Simulation summary

Calculations on an O atom (bonded to 1 In, 1 Ga and 2 Zn; 3.37 Å from the defect) at an O vacancy holding one H (charge +1; as H on metal; the missing O was bonded to 3 In and 1 Ga; nearest metals In at 2.1 Å, In at 2.2 Å, Ga at 2.3 Å, In at 2.3 Å and Ga at 3.3 Å) in a-InGaZnO4 with r²SCAN (remark: not checked against measurements; a learned potential made the glass; without the cell's charged background, about 0.2 eV higher per unit of positive charge; with the core hole its sign may differ) yield an initial-state O 1s binding-energy shift (relative to its element's mean in the defect-free film) of 0.06 eV and an initial-state O 1s binding-energy shift (relative to the same atom without the defect) of 0.03 eV.